r2SCAN meta-GGA run on lanthanum iridium oxide La2IrO5 in I4/m, (121) surface, O-terminated, with O and LaIrO beneath finished: surface formation energy = 0.71 J/m^2
r2SCAN meta-GGA run on titanium cobalt silicide TiCoSi in Pnma, (001) surface, Ti-terminated, with Si beneath finished: surface formation energy = 2.90 J/m^2
r2SCAN meta-GGA run on gadolinium niobium oxide Gd3NbO7 in P-1, (-112) surface, O-terminated, with O and O beneath finished: surface formation energy = 0.86 J/m^2
r²SCAN+U run on niobium molybdenum oxide NbMoO4 in Cmmm, (111) surface, terminated by 2 O, with NbMo beneath finished: surface formation energy = 1.32 J/m^2